{"formula": "amorphous In-Ga-Zn-O (In:Ga:Zn = 3:1:1)", "case": "In atom (bonded to 6 O; 3.66 Å from the defect) at an O vacancy with one H 2.9 Å away (charge -1; as H on metal; the missing O was bonded to 2 In, 1 Ga and 1 Zn; the metals nearest to the vacant site are Ga at 1.4 Å, In at 2.0 Å, In at 2.2 Å, Zn at 2.4 Å and Ga at 3.2 Å)", "xc": "HSE06 on r2SCAN geometries", "remark": "such values missed their lab check, which had only other elements; a learned potential made the glass; the structure isn't a minimum in HSE06; it may ionize in a larger cell; metals trap two of the electrons, and in HSE06 such forms are almost never as stable as charge +1", "quadrupole coupling C_Q of ¹¹⁵In [MHz]": 271}